Simulation summary

r2SCAN+rVV10 predicts that C9H13ClN2O2 in P-1 has a gap slope with pressure of -50.3 meV/GPa, a calculated gap slope with log volume of 0.57 eV, a calculated least direct gap slope with log volume of 0.59 eV and a hydrostatic bulk modulus of 11.4 GPa.
DFT (r2SCAN) predicts that hexagonal AgGaSr in P6_3/mmc has an electrons per atom (filled shells, Ag 4d) of 9.8, a band centre from the Fermi level (filled shells, Ag 4d) of -5.02 eV, an electrons per atom (filled shells, Ga 4s) of 1.6, a band centre from the Fermi level (filled shells, Ga 4s) of -6.10 eV, an electrons per atom (filled shells, Ga 4p) of 2.8 and a band centre from the Fermi level (filled shells, Ga 4p) of -1.54 eV.
DFT (r2SCAN) gives orthorhombic Ca2S5ZnZr in Cmc2_1 a mean Bader basin volume (Ca) of 13.8 Å³, a mean Bader basin volume (Zn) of 12.4 Å³, a mean Bader basin volume (Zr) of 12.4 Å³ and a mean Bader basin volume (S) of 28.2 Å³.
r2SCAN+rVV10 predicts that monoclinic Ba10S6Sn5Te14 in Pm has a volume of 37.2 Å³/atom.